Simulation summary

Li<sub>2</sub>In<sub>2</sub>SiSe<sub>6</sub> (Cc), V<sub>In</sub>, 4a position with (x, y, z) = (0.34, 0.07, 0.01) by r²SCAN+rVV10 with HSE06 band edges (remark: further charges may be stable) => (+1/+2) thermodynamic transition level above the valence band edge 0.38 eV, (+1/+2) thermodynamic transition level below the conduction band edge 2.08 eV, (-1/+1) thermodynamic transition level above the valence band edge 1.04 eV, (-1/+1) thermodynamic transition level below the conduction band edge 1.41 eV, (-3/-1) thermodynamic transition level above the valence band edge 1.74 eV, (-3/-1) thermodynamic transition level below the conduction band edge 0.72 eV
HfO<sub>2</sub> (Pca2<sub>1</sub>), Se<sub>O</sub>, 4a position with (x, y, z) = (0.13, 0.43, 0.36) by HSE => (+2/+4) thermodynamic transition level above the valence band edge 1.33 eV, (+2/+4) thermodynamic transition level below the conduction band edge 4.75 eV, (0/+2) thermodynamic transition level above the valence band edge 2.09 eV, (0/+2) thermodynamic transition level below the conduction band edge 3.99 eV